Computed values

Within r2SCAN+rVV10, Tl2InTaTe4 (I-42m) is found to have an E_form of -0.3 eV atom⁻¹.

Re3As7 (Im-3m, no. 229) was studied in DFT (PBEsol), where its E_form equals -0.1 eV atom⁻¹. As measured, it has a formation enthalpy of -0.09887 eV/atom (single crystal, 298.15 K).

Within r2SCAN meta-GGA, NbZrB2P (P3m1, no. 156) is found to have an E_form of -1.0 eV atom⁻¹.

Within r2SCAN meta-GGA, AlH3 (alane) (Pm-3m, no. 221) is found to have an E_form of 0.0 eV atom⁻¹. Experimentally, AlH3 (hexagonal, R-3c) has a formation enthalpy of -11.4 kJ/mol (298 K).